Calculated properties

LiF [Fm-3m] (in tension along [100], other stresses relaxed) was studied in r2SCAN, where its separation of the lithium–fluorine neighbours most extended by the load at 0% applied tensile strain equals 1.995 Å, its separation of the lithium–fluorine neighbours most extended by the load at 1% applied tensile strain equals 2.015 Å, its separation of the lithium–fluorine neighbours most extended by the load at 2.5% applied tensile strain equals 2.045 Å, its separation of the lithium–fluorine neighbours most extended by the load at 5% applied tensile strain equals 2.094 Å and its separation of the lithium–fluorine neighbours most extended by the load at 7.5% applied tensile strain equals 2.144 Å.